DFT results

| Compound | Symmetry | System | Functional | Remark | Valence band maximum below the vacuum level [eV] |
|---|---|---|---|---|---|
| monoclinic bismuth indium selenide BiIn3Se6 (010) surface | P21/m | t_film = 8.3 Å | HSE12 | - | 6.62 |
| monoclinic potassium strontium zinc sulfide K2SrZn2S4 (010) surface | C2/m | t_film = 6.0 Å | r²SCAN | - | 2.96 |
| Y2CF2 | - | (11-20) film, about 7 Å thick (on the ordered crystal's own axes), with Bi for the outermost Y | N12 | - | 3.37 |
| orthorhombic Bi2Se2Te (100) surface | Immm | t_film = 10.6 Å | r²SCAN | - | 5.19 |
| orthorhombic K5H4F (100) surface | Immm | t_film = 5.9 Å | r²SCAN | - | 3.63 |
| Li2O | P42/mnm | (001) surface, 9.2 Å film | HSE | - | 5.79 |
| trigonal CuSrO6I (11-20) surface | P312 | t_film = 10.3 Å | HSE | - | 7.63 |
| aragonite CaCO3 | Pnma | (001) surface, 15.9 Å film | HISS | - | 6.96 |
| AlSiO3 | - | (10-10) film, about 8 Å thick (on the ordered crystal's own axes), with S for the outermost O | rVV10 | - | 5.76 |
| monoclinic HgAg2SiS3Se (010) surface | Cm | t_film = 3.9 Å | HSE | - | 6.13 |
| hexagonal magnesium cadmium zinc selenide MgCdZnSe3 (10-10) surface | P63mc | t_film = 10.8 Å | HISS | - | 6.60 |
| monoclinic Pt2ZrS2Se4 | Cm | two-dimensional crystal, layer count 4 | r2SCAN+rVV10 | doubtful | 5.89 |
| TiMoGe4 | F222 | (110) surface, 8.5 Å film | r²SCAN | - | 4.29 |
| monoclinic Ga3InTe2Se2 | Cm | two-dimensional crystal, 1-layer | r²SCAN | doubtful | 5.51 |
| rhombohedral radium tungsten fluoride RaWF6 (11-20) surface | R-3m | t_film = 3.8 Å | HSE | - | 4.23 |
| MgSbSe2Br | - | film with its surfaces parallel to the (110) planes, thickness t ≈ 11 Å (ordered-cell indices), I substitution at the outermost Br sites | mBEEF | - | 6.16 |
| monoclinic K2HOBr (010) surface | P21/m | t_film = 4.2 Å | GGA-PBEsol | - | 5.02 |
| iron metagermanate clinopyroxene (001) surface | - | t_film = 10.0 Å | HSE | - | 5.94 |
| Co2TeO3Cl2 | P21/m | sheet, 2 layers | r2SCAN+rVV10 | - | 6.76 |
| inverse perovskite Ba3SiO (001) surface | - | t_film = 14.8 Å | GGA-PBEsol | - | 1.73 |
| InAlPAs | Pmm2 | (100) surface, 10.2 Å film | r²SCAN | - | 5.46 |
| TlInTiF6 | Cm | (010) surface, 9.1 Å film | HISS | - | 7.34 |
| monoclinic RbCl2F (010) surface | Cm | t_film = 6.9 Å | HISS | - | 7.79 |
| tetragonal barium ruthenium iridium germanide BaRuIrGe2 (100) surface | I-4m2 | t_film = 8.5 Å | HISS | - | 3.93 |
| TlIn4I5 | Immm | (100) surface, 9.6 Å film | HSE03 | - | 5.27 |
| Sc2In2GaN5 | Immm | (010) surface, 6.8 Å film | HSE | - | 4.55 |
| trigonal RaSb2O6 (10-11) surface | P-31m | t_film = 11.0 Å | r2SCAN+D4 | - | 6.97 |
| trigonal cesium rhodium selenide CsRhSe2 (11-20) surface | P-3m1 | t_film = 11.6 Å | r2SCAN+D3(BJ)-ATM | - | 3.08 |
| monoclinic strontium tin sulfide SrSnS2 (010) surface | P21/m | t_film = 10.4 Å | HISS | - | 4.22 |
| silver aluminum fluoride Ag2AlF5 | - | film with its surfaces parallel to the (010) planes, thickness t ≈ 14 Å (ordered-cell indices), Br substitution at the outermost F sites | HSEsol | - | 7.29 |
| tetragonal cesium gadolinium telluride CsGdTe4 (100) surface | P4/nbm | t_film = 10.2 Å | GGA-PBEsol | - | 4.44 |
| ZrP2O6F2 | P-3m1 | sheet, 1 layer | OFR2 | - | 7.76 |